r2SCAN+rVV10 gives Sb-doped antipolar orthorhombic Pbca ZrO2 with 6.25% Sb on the cation sites and 1.56% charge-compensating O vacancies on the O sites (fully relaxed, single Zr30Sb2O63 SQS) a mean Bader charge of Sb of 2.03 e, a mean Bader charge of Zr of 2.69 e and a mean Bader charge of O of -1.34 e.

r2SCAN+rVV10 predicts that Pca2₁ Hf0.5Zr0.5O2 with 12.5% Sb on cation sites, compensated by vacancies on 3.12% of O sites (fully relaxed, single Hf14Zr14Sb4O62 SQS) has a mean Bader charge of Sb of 2.01 e, a mean Bader charge of Hf of 2.73 e, a mean Bader charge of Zr of 2.68 e and a mean Bader charge of O of -1.35 e.